Miller's rule for second-harmonic generation (r²SCAN's χ⁽²⁾, scaled to HSE06's gap) predicts that TiHfO4 (P21212, #18) has a phase-matched effective d at 1064 nm in the best direction of 1.70 pm/V.